DFT results

FeTiB₂O₆ (R-3) / r2SCAN+U / largest atomic moment: 4.08 μB / magnetisation: 0.75 T
Bi₂Sb₂Te₃ (R-3m) / rev-vdW-DF2 / formation energy: -0.15 eV/atom